Computed values

HgV2O6 (space group Amm2) | LDA (remark: doubtful: it includes the strain energy of another functional's geometry) | formation energy: -2.0 eV/atom
BaAg2HfSe2S2 (space group C2) | PET-OMat-S+D3(BJ) (machine-learned potential) | bulk modulus: 35 GPa
Ra$_2$SrCaBr$_8$ (space group C2/m) | r2SCAN | mean distance from Sr to its 8 nearest neighbours: 3.242 Å | mean distance from Ca to its 8 nearest neighbours: 3.172 Å
Cd$_4$STe$_3$ (space group I-42m) | r2SCAN (remark: doubtful) | static dielectric constant: 11
Pb$_2$TiSiO$_6$ (space group P4/mmm) | PBEsol | hole mass (harmonic mean over directions): 0.383 m_e | shear modulus (Hill average): 111.5 GPa | Young's modulus (Hill average): 281.4 GPa | Poisson's ratio (Hill average): 0.263 | longitudinal speed of sound in a polycrystal: 6.297 km/s
PtAlSi (space group F-43m) | PBEsol | elastic constant C44: 53.54 GPa | Poisson's ratio (Hill average): 0.385 | longitudinal speed of sound in a polycrystal: 4.984 km/s | transverse speed of sound in a polycrystal: 2.158 km/s | elastic Debye temperature: 286.9 K
ScSbNi$_2$O$_6$ (space group R3), biaxial ε$_∥$ = -1.5%, (11-20) plane | HSE06 (remark: not the ground state) | calculated band gap: 4.3 eV
Ta3Nb3Ru2 (space group I4mm) | r2SCAN | formation energy: -0.3 eV/atom
Cd$_2$ZnSe$_3$ (space group Cmc2$_1$) | r2SCAN (remark: without LO-TO splitting) | highest zone-center phonon: 218 cm-1
K2SnHfTe2Se2 (space group P2/m) | SevenNet-l3i5 (machine-learned potential) | formation energy: -1.0 eV/atom
NaTlO (space group R-3m) | rev-vdW-DF2 | lowest optical phonon at the zone centre (negative if imaginary): 33.26 cm⁻¹
Al4NP2Sb (space group P-4m2), -0.8% biaxial strain in the (110) plane | HSE06 (remark: without LO-TO splitting) | highest zone-center phonon: 506 cm-1
Cd$_3$PBrI$_2$ (space group Pm), under uniaxial strain of +1.5% in the [010] direction | r2SCAN (remark: without LO-TO splitting) | highest zone-center phonon: 340 cm-1
CsKCd2As2 (space group P4mm) | PET-OMAD-S (machine-learned potential) | elastic constant C44: 11.73 GPa | Poisson's ratio (Hill average): 0.230 | longitudinal speed of sound in a polycrystal: 2.778 km/s | transverse speed of sound in a polycrystal: 1.646 km/s | elastic Debye temperature: 176.3 K
W$_2$Ta$_3$ (space group C2/m), keeping the Nb$_2$Ta$_3$ lattice | HSE06 | lowest optical phonon at the zone centre (negative if imaginary): 94.50 cm⁻¹
Be$_2$Ge$_2$PBi$_3$ (space group C2) | LDA | calculated band gap: 0.0 eV